First-principles data

compound & symmetry & system & functional & result & experiment \\
\hline
ScFe$_{6}$Sn$_{6}$ & P6/mmm & - & r2SCAN & net magnetic moment 0.00 μB/atom & - \\
Pt$_{5}$SiSb & P4/mmm & neutral Pt-site vacancy & r2SCAN with the RPA's correction & energy of a vacancy of Pt with the RPA's correction 0.02 eV & - \\
Pt$_{7}$Sb & Fm$\bar{3}$m & - & r2SCAN & net magnetic moment 0.00 μB/atom & - \\
Cu$_{4}$Ag & P4/nmm & - & r2SCAN & shear modulus 32 GPa; Young's modulus 90 GPa & - \\
Cu$_{2}$CdSiTeSe$_{3}$ & Cm & - & HSE06 & theoretical least direct gap 1.40 eV; theoretical band gap with spin-orbit coupling 1.29 eV; density 5.46 g/cm³; energy above competing phases 13 meV/atom & - \\
Ca$_{2}$IrSi & R3m & - & r2SCAN & mean energy of a set of vacancies 1.79 eV & - \\
HfMoAl & Cmcm & (010) surface & r2SCAN & work function 4.30 eV & - \\
C4S2F12 & P21/c & (102) surface & r2SCAN+rVV10 & surface energy 0.12 J/m2 & - \\
HgAu$_{4}$Ge$_{2}$S$_{7}$ & Cc & - & DD-RSH-CAM with spin-orbit coupling & theoretical band gap 2.12 eV & - \\
Ta$_{4}$Nb$_{2}$C$_{5}$(10$\bar{1}$) & C2/m & - & RPBE & adsorption energy of H by RPBE -0.29 eV & - \\
rock-salt zirconium nitride(001) & Fm$\bar{3}$m & - & r2SCAN & work function 2.10 eV & ZrN (Fm-3m): work function = 3.9 eV \\
Pb$_{3}$Fe$_{10}$SnO$_{20}$ & C2/m & - & r2SCAN+U & theoretical band gap 2.66 eV & - \\